At the r2SCAN level, K1 Lu1 P2 S6 (space group P2_1) shows a magnetization M of 0.00 μB per atom.
According to r2SCAN, LiBeAlN2 (space group P21/c) has a magnetization M of 0.00 μB per atom.
According to HSE06, C2 La1 O6 Y1 (space group Fmm2) has a magnetization M of 0.00 μB per atom.
According to r2SCAN, Cr4 S8 Si1 (space group F-43m) has a magnetization M of 0.00 μB per atom.
At the HSEsol level, Ga1 Na1 Te2 (space group I4/mcm) shows a magnetization M of 0.00 μB per atom.
According to r2SCAN, Ca4 Cd3 Pd2 Pr1 (space group P4/mmm) (remark: 4f moments left out; the magnetic order is undecided) has a magnetization M of 0.03 μB per atom.
At the r2SCAN level, lithium niobite (space group P-6m2) shows a magnetization M of 0.00 μB per atom.
At the r2SCAN+U level, Fe1 Li3 O4 (space group Pmn2_1) shows a magnetization M of 0.00 μB per atom.
At the LDA level, trisilver phosphate (space group Cm) shows a magnetization M of 0.00 μB per atom.
At the PBE level, LaHfSbO6 (space group P312) shows a magnetization M of 0.00 μB per atom.
According to r2SCAN, VW4C4N (space group Pmm2) has a magnetization M of 0.00 μB per atom.
At the r2SCAN level, C2 La1 Os1 (space group Amm2) shows a magnetization M of 0.00 μB per atom.
At the HSE06 level, Ba2 O9 Po3 Ra1 (space group P-3m1) shows a magnetization M of 0.00 μB per atom.
According to r2SCAN, C3 Hf1 Ni1 Sc1 (space group P4/nmm) has a magnetization M of 0.00 μB per atom.
At the r2SCAN+rVV10 level, Ra1 S1 Se2 Sn1 (space group Pnma) shows a magnetization M of 0.00 μB per atom.
According to PBE, AgFe2O2(AsO4) (space group Fdd2) has a magnetization M of 0.00 μB per atom.
According to PBE, NiB (space group P213) has a magnetization M of 0.00 μB per atom.
According to r2SCAN, As1 Li1 O3 Zn1 (space group P-1) has a magnetization M of 0.00 μB per atom.
According to HSE06, CrNbO4 (space group Imma) has a magnetization M of 0.00 μB per atom.
At the vdW-DF-cx level, Ag1 K1 Se1 (space group P4/nmm) shows a magnetization M of 0.00 μB per atom.
According to r2SCAN, K2Na2BeP2 (space group R-3m) has a magnetization M of 0.00 μB per atom.
At the PBE level, RbMgAs (space group P4/nmm) shows a magnetization M of 0.00 μB per atom.
At the r2SCAN+rVV10 level, Au2 Bi1 Cs1 (space group I4_1/amd) shows a magnetization M of 0.00 μB per atom.
At the r2SCAN level, B1 F4 Hg2 (space group P-3m1) shows a magnetization M of 0.00 μB per atom.